Ta in Im-3m, no. 229, relaxed [111] tensile loading at a fixed hydrostatic pressure of 8 GPa, with the pressurized crystal as the stress and strain reference by DFT-r2SCAN (remark: past the first instability in r2SCAN) => interatomic distance for the most elongated Ta–Ta neighbor pair under 37.5% tensile strain 3.885 angstrom, interatomic distance for the most elongated Ta–Ta neighbor pair under 40% tensile strain 3.955 angstrom